Q: What does r2SCAN+rVV10 give for a C atom (in C4H8O; bonded to 3 H and C) of reacted butanal (inserted into a surface Si-O bond) on non-crystalline SiO2 carrying 4.1 OH per nm² of surface (coverage 0.69 per nm²) (remark: one small patch, and a learned potential made the glass; the surface is metastable, as it has a lower form; other products may be lower)?
A: The length of the C–H bond is 1.09 Å, the interatomic distance between bonded C atoms is 1.52 Å and the z coordinate relative to the highest non-hydrogen atom of the slab without adsorbate is 1.9 Å.